First-principles data

We ran RPBE on osmium replacing nickel at the pure edge (1/2)⟨110⟩ dislocation in Ni (Fm-3m, no. 225) (b = 1/2⟨110⟩, ξ ∥ ⟨112⟩, (111) glide plane, defect repeated periodically every 8.7 Å along the line) and found that its shortest bond length of Os at the dislocation core is 2.51 Å, its net charge of Os at the dislocation core from Löwdin population analysis is -0.16 e, its Hirshfeld-projected atomic moment of osmium at the dislocation core is 0.53 μB, its core-centre distance of the minimum-energy site is 5.1 Å and its ΔV/V (Voronoi) of its most favorable site in the clean core is 4.3 %.
When Rh-site Os impurity at the 60° dislocation (b = 1/2⟨110⟩) in Rh (Fm-3m, no. 225) (b = 1/2⟨110⟩, ξ ∥ ⟨110⟩, (111) glide plane, defect repeated periodically every 8.0 Å along the line) is calculated with PBEsol, the shortest bond length of Os at the dislocation core is 2.57 Å, the net charge of Os at the dislocation core from Löwdin population analysis is 0.26 e, the core-centre distance of the minimum-energy site is 2.6 Å and the ΔV/V (Voronoi) of its most favorable site in the clean core is 4.0 %.
We ran PBEsol on Os_Ti at the prismatic ⟨a⟩ edge dislocation in Ti (P6_3/mmc, no. 194) (1/3⟨11-20⟩(1-100) slip system, line direction ξ = [0001], 1 defect per 9.2 Å of line length) and found that its shortest bond length of Os at the dislocation core is 2.49 Å, its net charge of Os at the dislocation core from Löwdin population analysis is -0.08 e, its core-centre distance of the minimum-energy site is 3.9 Å and its ΔV/V (Voronoi) of its most favorable site in the clean core is -1.6 %.